## sinoite (disilicon dinitride oxide), (010) slab, d_slab = 8.2 Å
MACE-MPA-0 (machine-learned potential) results
surface energy γ: 1.96 J m⁻²

## MgCdS2 (P3m1), (11-20) surface, 6.2 Å film
PET-OMAD-S (machine-learned potential) results
surface energy γ: 0.50 J m⁻²

## ScAlO3 (scandium aluminate) (#161), (11-20) slab, d_slab = 10.1 Å
RPBE results
remark: doubtful: it includes the strain energy of another functional's geometry
surface energy γ: 1.12 J m⁻²

## TiSiO4 (titanium orthosilicate) (#65), (010) slab, d_slab = 12.7 Å
PBEsol+U results
remark: doubtful: it includes the strain energy of another functional's geometry
surface energy γ: 1.25 J m⁻²

## (100) Ga2MgSc2 surface (#127), d_slab = 3.6 Å
r2SCAN meta-GGA results
remark: doubtful: it includes the strain energy of another functional's geometry
surface energy γ: 1.53 J m⁻²

## AlB2 (aluminum diboride) (#191), (10-11) slab, d_slab = 12.2 Å
WC results
remark: doubtful: it includes the strain energy of another functional's geometry
surface energy γ: 1.67 J m⁻²

## (010) orthorhombic cesium lead tribromide surface (#62), d_slab = 9.1 Å
PET-OMat-S (machine-learned potential) results
surface energy γ: 0.13 J m⁻²

## (100) CoCu surface (#12), d_slab = 16.2 Å
AM05 results
remark: doubtful: it includes the strain energy of another functional's geometry
surface energy γ: 2.41 J m⁻²